| Compound | Space group | Case | Theory | Energy of formation [eV per atom] |
|---|---|---|---|---|
| YMgGa | P4/nmm | - | PBE | -0.44 |
| RbKNb2O6 | Imm2 | no spin | r2SCANh | -2.74 |
| Ir1 O4 Rh1 | I41md, #109 | - | r²SCAN | -0.97 |
| SrCo2Ge2 | I4/mmm | - | PBE | -0.42 |